DFT results

Formula & Symmetry & System & Functional & Remark & A_iso(¹³⁹La) [MHz] & b(¹³⁹La) (A∥ = a_iso + 2b) [MHz] \\
\hline
hexagonal La2O3 & P-3m1 & F on O's site next to Hf on La's site, charge -1, spin 1/2, on the O site with 6 La at a mean 2.73 Å, about C1 symmetry, nucleus: La with 6 O at 2.35 to 2.91 Å and 1 F at 2.76 Å, with the most spin & PBEsol on HSE06 geometries & the cell is far too small for this state; the isotropic part lacks core polarization & 39.6 & 8.33 \\
hafnon (hafnium silicate) & - & lanthanum substituting for hafnium complexed with a hydrogen interstitial, charge +2, spin 1, about C1 symmetry, nucleus: La with 8 O at 2.33 to 2.47 Å and 1 H at 2.65 Å, part of the defect, 4.78 Å from the atom with the most spin & r²SCAN on HSE06 geometries & the defect's images may have set the spin's place; the isotropic part lacks core polarization & 25.8 & -4.78 \\
monoclinic zirconium dioxide & - & lanthanum substituting for zirconium complexed with yttrium substituting for zirconium, charge -1, spin 1/2, about C1 symmetry, nucleus: La with 7 O at 2.26 to 2.45 Å, part of the defect, 2.31 Å from the atom with the most spin & r²SCAN on HSE06 geometries & this charge is never the stable one; the isotropic part lacks core polarization & 176 & 53.7 \\
monoclinic hafnia & - & lanthanum substituting for hafnium complexed with tungsten substituting for hafnium, charge 0, spin 1/2, about C1 symmetry, nucleus: La with 7 O at 2.25 to 2.44 Å, part of the defect, 3.36 Å from the atom with the most spin & r²SCAN on HSE06 geometries & hardly checked against measurements for such a metal; the isotropic part lacks core polarization & 12.4 & 1.23 \\